r2SCAN meta-GGA run on TiRuPd2Si5 in P3m1 finished: volume per atom = 15.8 Å3/atom
PET-OMat-S (machine-learned potential) run on Sr2CaMgCl8 in Immm finished: volume per atom = 29.9 Å3/atom
PET-OMAD-S (machine-learned potential) run on Mo2Ni in I4/mcm, under biaxial strain of -0.8% in the (001) plane finished: volume per atom = 13.7 Å3/atom
r2SCAN meta-GGA run on In4AlAsSb4 in R3m finished: volume per atom = 32.7 Å3/atom